First-principles data

Q: What does HISS give for the (V_O + H) complex near the SiO₂/4H-SiC interface, polar faces (3.1 Å into the amorphous SiO2 from interface 1, the Si face, (0001), of 4H-SiC against SiO2) (remark: one site in one model; the same calculation in HSE06 missed its lab check)?
A: The position of the +1/0 charge transition level relative to the valence-band maximum of 4H-SiC is 2.93 eV.